First-principles data

Co1 Fe1 Ni2 (Pmm2), -1% strain applied along the [001] axis by DFT (PBE) -> unit-cell parameter a 2.499 Å, unit-cell edge length b 3.543 Å, unit-cell parameter c 5.026 Å, density 8.664 g/cc, average distance from each atom to its closest neighbor 2.475 Å, minimum distance from Ni to its nearest neighbors 2.462 Å